Simulation summary

Crystal, System, Theory, Remark, ⟨ICOHP⟩ of intact Si–Co back bonds before modification (lifted surface Si bearing 1 added N) [eV], "avg. intact Si-Co back-bond ICOHP (after modification, lifted surface Si bonded to 1 added N) [eV]"
initially bare Si-Co-Si-trilayer-terminated CoSi₂(111) after adsorption of 8.2 N per nm², lateral cell area of 1.10 nm², r²SCAN+rVV10, "a rebuilt layer, which a real surface needn't reach; from a provisional projection", -1.73, -0.71